1. (110) V₄Ta surface (C2/m), 12.2 Å thick: DFT-PBE density of electronic states g(E) within roughly 0.2 eV on either side of the Fermi level 1.522 states/eV per atom
2. Mg₂SO (P4/mmm): PBE0@PBE computed Eg 5.12 eV
3. GeSSe (Cc), Ga-for-Ge substitution (GaGe), Ga doping level: 8.33%: DFT-PBE lattice constant a 8.297 Å, cell length b 8.257 Å, lattice parameter c 6.185 Å, ⟨dNN⟩ (dopant site, 4-fold coordination) 2.384 Å, ΔV_atom/V_atom -1.321 %
4. WNbS₃Te (Pmm2): AM05 computed Eg 0.00 eV
5. NbTiO₄ (Pmma), Zr-for-Ti substitution (ZrTi), 1/4 substitution: DFT-r2SCAN density of electronic states g(E) within roughly 0.4 eV on either side of the Fermi level 0.569 states/eV per atom
6. (100) orthorhombic MgSiN₂ surface, 10.6 Å thick: DFT-PBE valence band maximum below the vacuum level 4.59 eV
7. CdCl₂ (P4̄m2), In-for-Cd substitution (InCd), 1/8 substitution: DFT (LDA) M_tot per cell 0.926 Bohr magnetons, largest atomic spin magnetic moment 0.471 Bohr magnetons
8. IrCoSi2 (P21), (001) surface, 13.9 Å film: DFT-PBE work function Φ 4.60 eV
9. ordered GaSe₀.₇₅S₀.₂₅ (P3m1): PBE+D3(BJ) lattice constant a 3.739 Å, lattice parameter c 15.84 Å
10. GaAl2SbAs2 (F222): DFT-PBE volume per atom 25.8 Å³/atom
11. PdPtSe₂Te₂, sheet: DFT-PBE (remark: doubtful) electron affinity 3.80 eV
12. WMo (Imma), (010) surface, 4.4 Å film: DFT-PBE (remark: doubtful: it includes the strain energy of another functional's geometry) γ_surf 2.99 J/m2
13. BaCoMnGe2 (Fdd2): DFT-PBE (remark: doubtful) density of electronic states g(E) within roughly 0.2 eV on either side of the Fermi level 0.644 states/eV per atom, spin polarisation of the electronic states near the Fermi level 8.06 %, largest atomic spin magnetic moment 2.697 Bohr magnetons
14. GeSi₂N₄ (R3m), neutral antisite Ge on the Si sublattice (GeSi) (6-fold site), vs. pure elements, 28 atoms/cell: DFT-PBEsol defect formation enthalpy ΔHf 2.79 eV
15. Si₂CGe (P3m1): DFT-PBEsol lattice constant a 3.484 Å, lattice parameter c 11.80 Å
16. PtSnS₂Se₂ (P2/m), sheet, 1 layer thick: PBE+D3(BJ) CBM effective mass 0.46 m₀
17. Au₂AgRb₃C₆N₆ (P1̄): PBE+D3 (remark: doubtful: it includes the strain energy of another functional's geometry) ΔHf -0.06 eV per atom
18. (001) B20 OsSi surface, 4.8 Å thick: DFT-PBEsol (remark: doubtful: it includes the strain energy of another functional's geometry) γ_surf 2.75 J/m2
19. (101̄0) MoVN₂ surface (P3̄m1), 7.2 Å thick: DFT-r2SCAN γ_surf 2.36 J/m2
20. InGa7Se5S3, sheet: DFT-PBE valence band maximum below the vacuum level 5.94 eV
21. ordered CdTe₀.₅Se₀.₅ (P4̄m2): vdW-DF-cx volume per atom 31.1 Å³/atom
22. ordered Na₀.₅Li₀.₅BO₂ (Pc): DFT-PBEsol computed Eg 4.85 eV
23. Ba2CuO2Cl (R-3m), neutral Cu vacancy, 24-atom cell, from the pure elements: DFT-PBE (remark: doubtful: it includes the strain energy of another functional's geometry) defect formation enthalpy ΔHf 2.04 eV
24. WS₃ (Pm3̄m), vanadium-for-W substitution, 1/8 substitution: PET-OMat-S (machine-learned potential) energy of substitution -0.50 eV